Crystal  Theory  Mass per unit volume [g/cm3]  ΔE vs. competing phases [meV atom⁻¹]  Cohesive energy [eV atom⁻¹]  D(E<sub>F</sub>) [per eV per atom]
Ruddlesden-Popper Sr<sub>2</sub>MoO<sub>4</sub>  r2SCAN  5.61  -7  5.69  0.14